Simulation summary

CuHg$_{2}$GaTe$_{2}$S$_{2}$ (space group No. 1) was studied in DFT-HSE06, where its formation enthalpy equals -0.39 eV atom⁻¹.